crystal, symmetry, system, functional, remark, result
orthorhombic BaSr2O3(100) surface, Immm, 9.2 Å film, LDA, doubtful: it includes the strain energy of another functional's geometry, γ_surf 1.2 J/m2
tetragonal RbKMgH4(100) surface, I4mm, 4.1 Å film, r²SCAN, -, valence band maximum below the vacuum level 3.7 eV